Relaxed structures from a DFT study of the Si vacancy at the Frank partial of vacancy type in Si (Fd-3m)

They can include metastable forms and reference structures, such as a clean host or a free molecule. Learned potentials proposed many of the starting structures, and made any amorphous part.

The defect in the dipole's cell (Si615, charge +2), relaxed in r2SCAN with forces of up to 0.18 eV/Å left:
615
Lattice="21.269 -20.057 -2.2998 19.0102 20.057 1.6686 0 0 15.3992" pbc="T T T"
Si 33.998 -6.04 -0.562
Si 33.981 -3.639 -0.564
Si 29.581 -3.131 -0.573
Si 36.222 -2.792 -0.589
Si 36.178 -0.396 -0.588
Si 31.827 -7.05 -0.524
Si 22.98 -13.391 -0.355
Si 23.016 -11.037 -0.361
Si 29.702 -10.607 -0.441
Si 25.244 -10.168 -0.392
Si 25.284 -7.807 -0.396
Si 20.735 -7.299 -0.355
Si 27.472 -6.81 -0.436
Si 20.738 -4.989 -0.354
Si 27.513 -4.429 -0.427
Si 22.942 -4.223 -0.361
Si 18.623 -1.139 -0.372
Si 18.411 -17.283 -0.325
Si 20.687 -16.53 -0.336
Si 20.723 -14.178 -0.333
Si 16.17 -13.316 -0.294
Si 16.19 -10.953 -0.288
Si 18.472 -10.339 -0.324
Si 18.494 -8.018 -0.334
Si 14.015 -6.873 -0.29
Si 14.034 -4.54 -0.329
Si 16.342 -4.166 -0.344
Si 22.835 -1.936 -0.288
Si 11.755 -9.703 -0.189
Si 11.722 -7.316 -0.158
Si 24.965 -1.138 -0.206
Si 24.834 1.134 -0.16
Si 7.346 -6.051 -0.077
Si 7.377 -3.634 -0.036
Si 9.649 -2.886 -0.042
Si 0.538 0.386 0.036
Si 27.088 1.439 -0.033
Si 2.792 -0.385 0.053
Si 7.3 0.437 0.136
Si 9.54 -0.352 0.247
Si 30.326 0.485 1.084
Si 13.191 -1.367 1.27
Si 32.646 -0.439 1.332
Si 39.659 -0.386 1.317
Si 37.401 0.388 1.301
Si 30.57 2.973 1.343
Si 30.677 -6.299 1.396
Si 30.617 -3.861 1.439
Si 32.8 -2.876 1.363
Si 15.471 -1.14 1.428
Si 32.855 3.674 1.374
Si 32.904 6.091 1.417
Si 26.354 -13.266 1.541
Si 26.383 -10.889 1.529
Si 28.563 -9.893 1.486
Si 28.595 -7.505 1.488
Si 24.126 -7.144 1.539
Si 24.152 -4.809 1.548
Si 26.358 -3.882 1.54
Si 15.444 1.126 1.53
Si 28.552 7.367 1.493
Si 28.515 9.754 1.526
Si 21.84 -17.293 1.585
Si 24.101 -16.497 1.575
Si 17.302 -14.124 1.622
Si 24.125 -14.133 1.567
Si 19.58 -13.426 1.596
Si 19.613 -11.084 1.595
Si 21.867 -10.32 1.568
Si 15.108 -10.083 1.645
Si 21.898 -7.983 1.563
Si 15.105 -7.739 1.63
Si 17.397 -7.236 1.594
Si 17.423 -4.937 1.581
Si 19.646 -4.228 1.573
Si 12.961 -3.651 1.595
Si 19.648 -1.92 1.56
Si 26.347 -1.558 1.646
Si 21.799 -1.156 1.616
Si 17.555 1.944 1.601
Si 26.273 4.57 1.645
Si 26.265 6.907 1.616
Si 24.071 10.979 1.619
Si 24.08 13.342 1.631
Si 12.833 -10.625 1.72
Si 21.742 1.148 1.678
Si 17.358 4.223 1.68
Si 23.969 4.178 1.655
Si 12.768 4.414 1.741
Si 19.56 4.997 1.668
Si 19.542 7.307 1.677
Si 14.981 7.802 1.719
Si 21.782 8.029 1.654
Si 15.007 10.163 1.725
Si 21.79 10.353 1.653
Si 17.235 11.037 1.693
Si 17.259 13.392 1.696
Si 19.516 14.179 1.672
Si 19.539 16.532 1.682
Si 21.814 17.287 1.671
Si 8.403 -6.989 1.831
Si 10.651 -6.362 1.792
Si 10.654 -3.944 1.841
Si 28.028 0.221 1.813
Si 23.895 1.898 1.769
Si 12.791 6.792 1.76
Si 10.546 10.598 1.781
Si 3.958 -3.553 1.919
Si 6.231 -2.804 1.906
Si 10.685 3.139 1.937
Si 6.216 3.654 1.94
Si 6.227 6.049 1.915
Si 8.407 7.046 1.881
Si 6.18 -0.39 2.035
Si 3.937 0.402 1.988
Si 3.978 2.796 1.951
Si 10.562 0.674 2.229
Si 12.612 -0.117 3.137
Si 36.239 -2.795 3.244
Si 36.245 -0.4 3.201
Si 33.989 0.409 3.157
Si 31.83 -7.055 3.308
Si 34.006 -6.049 3.278
Si 34.003 -3.65 3.259
Si 33.994 2.827 3.284
Si 36.273 3.565 3.273
Si 29.643 4.011 3.346
Si 29.701 -10.604 3.409
Si 27.437 -6.859 3.425
Si 29.429 -3.08 3.351
Si 16.474 -1.898 3.373
Si 14.232 1.584 3.448
Si 29.629 6.423 3.4
Si 31.87 7.047 3.359
Si 18.414 -17.283 3.522
Si 20.689 -16.533 3.511
Si 20.721 -14.182 3.517
Si 22.976 -13.4 3.495
Si 23.008 -11.049 3.49
Si 18.48 -10.332 3.526
Si 25.231 -10.191 3.46
Si 18.502 -8.01 3.515
Si 25.266 -7.84 3.461
Si 20.744 -7.291 3.492
Si 20.752 -4.979 3.492
Si 14.034 -4.54 3.521
Si 27.526 -4.507 3.451
Si 16.343 -4.167 3.504
Si 22.961 -4.214 3.479
Si 22.888 -1.921 3.511
Si 18.623 -1.14 3.47
Si 25.038 -1.131 3.528
Si 18.568 1.162 3.528
Si 25.176 7.775 3.542
Si 25.164 10.121 3.536
Si 27.438 10.68 3.467
Si 16.188 -13.307 3.558
Si 16.198 -10.944 3.563
Si 14.016 -6.874 3.56
Si 20.716 1.928 3.585
Si 27.356 3.657 3.57
Si 13.971 3.867 3.642
Si 20.662 4.238 3.586
Si 16.161 4.817 3.614
Si 22.884 4.949 3.575
Si 16.151 7.145 3.635
Si 22.889 7.254 3.573
Si 18.378 7.991 3.607
Si 18.39 10.325 3.612
Si 20.644 11.092 3.583
Si 20.667 13.434 3.59
Si 16.109 14.132 3.623
Si 22.943 14.139 3.564
Si 16.121 16.498 3.621
Si 18.382 17.292 3.608
Si 11.756 -9.702 3.663
Si 11.723 -7.315 3.693
Si 25.02 1.135 3.652
Si 11.654 7.488 3.697
Si 11.686 9.878 3.696
Si 13.863 10.885 3.655
Si 13.88 13.264 3.651
Si 7.345 -6.051 3.772
Si 7.377 -3.633 3.814
Si 9.649 -2.886 3.808
Si 27.337 1.328 3.77
Si 9.549 6.318 3.806
Si 2.793 -0.384 3.9
Si 0.539 0.386 3.878
Si 7.354 2.873 3.869
Si 9.538 3.887 3.856
Si 7.3 0.438 3.985
Si 9.539 -0.351 4.097
Si 30.673 -3.942 5.145
Si 13.189 -1.366 5.118
Si 32.991 -0.464 5.088
Si 37.409 0.389 5.137
Si 32.856 -2.903 5.187
Si 39.665 -0.385 5.161
Si 32.912 3.693 5.24
Si 28.566 -9.899 5.346
Si 28.605 -7.514 5.336
Si 30.715 -6.352 5.257
Si 15.47 -1.139 5.275
Si 30.902 0.526 5.329
Si 30.642 2.988 5.288
Si 32.923 6.107 5.269
Si 28.553 7.372 5.344
Si 21.841 -17.292 5.435
Si 24.101 -16.497 5.426
Si 24.126 -14.133 5.418
Si 19.584 -13.425 5.448
Si 26.354 -13.267 5.394
Si 19.613 -11.085 5.447
Si 26.384 -10.891 5.381
Si 21.865 -10.324 5.419
Si 21.889 -7.989 5.417
Si 17.398 -7.235 5.443
Si 24.113 -7.155 5.391
Si 17.426 -4.935 5.428
Si 24.126 -4.825 5.408
Si 19.65 -4.225 5.417
Si 26.319 -3.905 5.369
Si 12.96 -3.65 5.444
Si 19.672 -1.917 5.387
Si 21.832 -1.157 5.427
Si 15.442 1.126 5.377
Si 17.554 1.944 5.445
Si 28.515 9.757 5.375
Si 17.309 -14.122 5.476
Si 15.108 -10.084 5.496
Si 15.106 -7.739 5.48
Si 26.158 -1.599 5.507
Si 21.786 1.149 5.49
Si 17.359 4.223 5.526
Si 23.969 4.171 5.491
Si 26.268 4.563 5.48
Si 19.561 4.998 5.513
Si 26.268 6.903 5.455
Si 19.541 7.308 5.525
Si 21.782 8.029 5.5
Si 21.79 10.353 5.501
Si 17.234 11.037 5.542
Si 24.07 10.979 5.467
Si 24.08 13.343 5.48
Si 17.259 13.391 5.542
Si 19.515 14.18 5.52
Si 19.539 16.532 5.528
Si 21.814 17.287 5.518
Si 12.832 -10.629 5.571
Si 10.65 -6.362 5.643
Si 23.954 1.886 5.551
Si 12.767 4.415 5.591
Si 12.79 6.793 5.609
Si 14.98 7.802 5.567
Si 15.006 10.163 5.572
Si 10.548 10.595 5.626
Si 8.402 -6.988 5.681
Si 10.653 -3.944 5.691
Si 8.406 7.048 5.732
Si 3.958 -3.552 5.767
Si 6.23 -2.802 5.755
Si 27.784 0.117 5.807
Si 3.937 0.403 5.837
Si 3.978 2.797 5.801
Si 10.684 3.139 5.787
Si 6.215 3.655 5.79
Si 6.227 6.05 5.765
Si 6.18 -0.389 5.884
Si 10.562 0.674 6.081
Si 29.725 -0.722 6.879
Si 12.614 -0.118 6.988
Si 34.02 -6.059 7.131
Si 34.021 -3.662 7.107
Si 29.613 -3.201 7.107
Si 36.256 -2.799 7.095
Si 36.31 -0.405 7.069
Si 34.08 0.411 7.051
Si 34.03 2.827 7.149
Si 36.296 3.569 7.13
Si 31.853 -7.082 7.17
Si 16.485 -1.896 7.213
Si 29.616 4.025 7.227
Si 31.869 7.041 7.212
Si 22.983 -13.39 7.346
Si 23.017 -11.036 7.34
Si 29.705 -10.613 7.264
Si 25.245 -10.17 7.311
Si 25.282 -7.808 7.31
Si 20.732 -7.299 7.344
Si 27.472 -6.812 7.271
Si 20.731 -4.989 7.345
Si 27.507 -4.43 7.289
Si 22.933 -4.222 7.333
Si 18.638 -1.14 7.302
Si 14.232 1.584 7.296
Si 29.62 6.434 7.253
Si 27.437 10.681 7.317
Si 18.428 -17.278 7.381
Si 20.699 -16.528 7.366
Si 20.728 -14.176 7.369
Si 16.178 -13.317 7.408
Si 16.192 -10.954 7.413
Si 18.473 -10.339 7.377
Si 18.492 -8.018 7.367
Si 14.016 -6.873 7.409
Si 14.035 -4.539 7.37
Si 16.345 -4.165 7.352
Si 22.805 -1.934 7.377
Si 24.923 -1.123 7.419
Si 18.588 1.163 7.359
Si 20.74 1.926 7.405
Si 27.319 3.686 7.418
Si 20.661 4.236 7.429
Si 22.881 4.945 7.415
Si 22.889 7.251 7.416
Si 25.176 7.772 7.384
Si 25.163 10.12 7.381
Si 20.644 11.092 7.432
Si 20.666 13.434 7.438
Si 22.942 14.141 7.412
Si 11.754 -9.703 7.513
Si 11.723 -7.315 7.542
Si 24.893 1.148 7.533
Si 13.972 3.867 7.49
Si 16.162 4.816 7.462
Si 16.151 7.144 7.483
Si 11.655 7.487 7.547
Si 18.377 7.99 7.455
Si 11.686 9.877 7.545
Si 18.39 10.325 7.46
Si 13.864 10.882 7.504
Si 13.885 13.26 7.496
Si 16.112 14.131 7.471
Si 16.127 16.496 7.464
Si 18.386 17.292 7.456
Si 7.343 -6.048 7.621
Si 7.375 -3.632 7.663
Si 9.648 -2.885 7.658
Si 2.794 -0.384 7.75
Si 0.541 0.387 7.727
Si 27.173 1.383 7.674
Si 7.353 2.873 7.719
Si 9.538 3.886 7.706
Si 9.549 6.317 7.656
Si 7.296 0.437 7.838
Si 9.538 -0.351 7.948
Si 30.727 0.377 8.834
Si 32.951 -0.434 8.933
Si 32.9 -2.875 9.035
Si 13.203 -1.367 8.967
Si 39.683 -0.386 9.02
Si 37.439 0.394 9.009
Si 30.715 -6.34 9.092
Si 30.731 -3.909 9.055
Si 15.486 -1.139 9.122
Si 30.614 2.922 9.09
Si 32.881 3.665 9.084
Si 32.914 6.085 9.12
Si 26.355 -13.265 9.244
Si 26.386 -10.887 9.231
Si 28.566 -9.893 9.192
Si 28.606 -7.502 9.186
Si 24.115 -7.147 9.239
Si 26.308 -3.871 9.228
Si 19.634 -1.921 9.247
Si 15.453 1.127 9.219
Si 28.546 7.375 9.197
Si 28.512 9.76 9.226
Si 21.841 -17.292 9.292
Si 24.101 -16.497 9.279
Si 17.306 -14.124 9.326
Si 24.126 -14.132 9.269
Si 19.582 -13.425 9.298
Si 19.612 -11.085 9.297
Si 21.865 -10.321 9.269
Si 15.102 -10.089 9.345
Si 21.889 -7.986 9.266
Si 15.101 -7.745 9.33
Si 17.391 -7.24 9.294
Si 17.416 -4.94 9.28
Si 24.12 -4.816 9.252
Si 19.637 -4.229 9.271
Si 12.963 -3.649 9.294
Si 21.78 -1.154 9.297
Si 17.567 1.942 9.283
Si 23.948 4.185 9.347
Si 26.247 4.579 9.335
Si 26.258 6.914 9.307
Si 21.782 8.027 9.347
Si 21.789 10.351 9.349
Si 24.068 10.981 9.314
Si 24.078 13.344 9.328
Si 12.827 -10.636 9.42
Si 26.09 -1.573 9.375
Si 21.724 1.15 9.354
Si 23.87 1.906 9.434
Si 17.36 4.221 9.374
Si 12.769 4.415 9.441
Si 19.56 4.995 9.36
Si 19.541 7.306 9.373
Si 14.982 7.801 9.418
Si 15.008 10.162 9.423
Si 17.236 11.036 9.392
Si 17.261 13.391 9.392
Si 19.517 14.179 9.369
Si 19.541 16.532 9.378
Si 21.815 17.287 9.368
Si 8.402 -6.984 9.529
Si 10.651 -6.36 9.492
Si 10.656 -3.942 9.54
Si 12.791 6.793 9.459
Si 10.557 10.576 9.487
Si 3.955 -3.552 9.62
Si 6.228 -2.803 9.607
Si 10.687 3.139 9.636
Si 6.214 3.653 9.642
Si 6.227 6.047 9.617
Si 8.407 7.041 9.585
Si 6.173 -0.39 9.738
Si 27.699 0.138 9.674
Si 3.927 0.402 9.693
Si 3.975 2.796 9.653
Si 10.568 0.673 9.929
Si 29.695 -0.681 10.667
Si 12.622 -0.115 10.833
Si 36.26 -2.793 10.948
Si 36.293 -0.399 10.918
Si 34.065 0.407 10.886
Si 31.849 -7.062 11.018
Si 34.021 -6.052 10.98
Si 34.029 -3.655 10.964
Si 29.58 -3.149 10.961
Si 34.016 2.823 10.993
Si 36.285 3.568 10.977
Si 29.613 3.996 11.043
Si 29.706 -10.607 11.11
Si 27.47 -6.805 11.118
Si 27.505 -4.423 11.132
Si 16.482 -1.897 11.073
Si 14.245 1.584 11.143
Si 29.615 6.414 11.092
Si 31.861 7.032 11.058
Si 18.409 -17.283 11.232
Si 20.687 -16.532 11.217
Si 20.723 -14.179 11.219
Si 22.98 -13.391 11.196
Si 23.015 -11.037 11.19
Si 18.471 -10.341 11.226
Si 25.243 -10.168 11.159
Si 18.49 -8.021 11.216
Si 25.282 -7.806 11.157
Si 20.73 -7.302 11.194
Si 20.728 -4.992 11.195
Si 14.033 -4.54 11.221
Si 16.342 -4.166 11.205
Si 22.929 -4.222 11.184
Si 22.767 -1.938 11.238
Si 18.632 -1.141 11.175
Si 18.561 1.161 11.22
Si 25.167 7.785 11.234
Si 25.16 10.128 11.231
Si 27.434 10.688 11.165
Si 16.173 -13.319 11.257
Si 16.189 -10.956 11.262
Si 14.014 -6.874 11.259
Si 24.871 -1.117 11.288
Si 20.704 1.929 11.273
Si 27.31 3.692 11.259
Si 13.975 3.866 11.34
Si 20.651 4.238 11.284
Si 16.165 4.815 11.313
Si 22.868 4.952 11.274
Si 16.153 7.144 11.334
Si 22.882 7.256 11.27
Si 18.38 7.989 11.306
Si 18.39 10.325 11.312
Si 20.644 11.091 11.283
Si 20.665 13.434 11.29
Si 16.118 14.13 11.324
Si 22.942 14.139 11.264
Si 16.134 16.495 11.32
Si 18.392 17.292 11.308
Si 11.753 -9.703 11.36
Si 11.722 -7.316 11.391
Si 24.841 1.152 11.389
Si 11.659 7.48 11.401
Si 11.695 9.867 11.403
Si 13.869 10.879 11.357
Si 13.893 13.257 11.352
Si 7.345 -6.05 11.472
Si 7.376 -3.633 11.514
Si 9.649 -2.885 11.507
Si 27.112 1.399 11.53
Si 9.551 6.312 11.508
Si 2.784 -0.385 11.611
Si 0.525 0.386 11.6
Si 7.354 2.871 11.569
Si 9.54 3.883 11.556
Si 7.299 0.436 11.685
Si 9.54 -0.351 11.796
Si 30.709 0.386 12.608
Si 13.195 -1.365 12.817
Si 32.924 -0.424 12.774
Si 30.706 -6.322 12.94
Si 30.714 -3.886 12.904
Si 32.885 -2.863 12.881
Si 39.637 -0.384 12.891
Si 37.368 0.388 12.889
Si 30.602 2.925 12.922
Si 32.87 3.663 12.929
Si 28.566 -9.891 13.037
Si 28.607 -7.5 13.031
Si 15.476 -1.139 12.977
Si 32.909 6.083 12.967
Si 28.542 7.38 13.032
Si 21.84 -17.292 13.138
Si 24.1 -16.495 13.126
Si 24.126 -14.131 13.117
Si 19.575 -13.43 13.147
Si 26.355 -13.263 13.091
Si 19.609 -11.088 13.146
Si 26.386 -10.886 13.079
Si 21.863 -10.323 13.118
Si 21.89 -7.987 13.114
Si 17.393 -7.238 13.144
Si 24.115 -7.145 13.087
Si 17.419 -4.939 13.131
Si 24.125 -4.813 13.099
Si 19.641 -4.229 13.124
Si 26.31 -3.864 13.075
Si 12.961 -3.649 13.143
Si 19.648 -1.921 13.116
Si 15.448 1.127 13.078
Si 17.56 1.943 13.149
Si 28.51 9.762 13.069
Si 17.296 -14.131 13.175
Si 15.103 -10.087 13.194
Si 15.102 -7.743 13.179
Si 26.078 -1.565 13.216
Si 21.799 -1.157 13.181
Si 21.707 1.147 13.212
Si 17.359 4.222 13.229
Si 23.944 4.183 13.199
Si 26.238 4.596 13.172
Si 19.56 4.997 13.218
Si 26.253 6.926 13.15
Si 19.541 7.307 13.227
Si 21.782 8.028 13.203
Si 21.789 10.352 13.202
Si 17.236 11.037 13.244
Si 24.07 10.979 13.168
Si 24.079 13.343 13.181
Si 17.259 13.393 13.249
Si 19.515 14.18 13.223
Si 19.536 16.534 13.236
Si 21.811 17.287 13.223
Si 12.829 -10.632 13.268
Si 10.65 -6.362 13.342
Si 23.847 1.905 13.299
Si 12.771 4.411 13.292
Si 12.794 6.789 13.312
Si 14.983 7.801 13.269
Si 15.008 10.163 13.278
Si 10.555 10.59 13.331
Si 8.403 -6.989 13.381
Si 10.655 -3.943 13.39
Si 8.408 7.045 13.432
Si 3.958 -3.553 13.469
Si 6.23 -2.804 13.456
Si 27.663 0.164 13.504
Si 3.937 0.402 13.54
Si 3.979 2.796 13.503
Si 10.687 3.137 13.487
Si 6.216 3.654 13.491
Si 6.228 6.049 13.466
Si 6.18 -0.391 13.585
Si 10.565 0.672 13.779
Si 29.676 -0.648 14.435
Si 12.616 -0.118 14.686
Si 33.885 0.394 14.813
Si 33.985 2.815 14.848
Si 36.264 3.558 14.828
Si 16.475 -1.897 14.924
Si 29.597 4.033 14.865
Si 29.61 6.435 14.929
Si 31.859 7.039 14.904
Si 14.236 1.583 14.998
Si 27.437 10.679 15.017
Si 18.569 1.163 15.081
Si 20.717 1.928 15.142
Si 27.302 3.719 15.087
Si 20.659 4.238 15.14
Si 22.879 4.95 15.133
Si 22.888 7.255 15.125
Si 25.175 7.774 15.093
Si 25.164 10.121 15.086
Si 20.645 11.091 15.134
Si 20.667 13.434 15.141
Si 22.943 14.139 15.115
Si 13.973 3.865 15.192
Si 16.163 4.815 15.164
Si 16.152 7.143 15.185
Si 11.656 7.487 15.248
Si 18.379 7.99 15.158
Si 18.391 10.325 15.163
Si 13.864 10.886 15.209
Si 13.881 13.266 15.21
Si 16.108 14.135 15.179
Si 16.117 16.501 15.183
Si 18.378 17.294 15.166
Si 11.688 9.877 15.252
Si 7.355 2.872 15.418
Si 9.54 3.885 15.405
Si 9.551 6.315 15.356
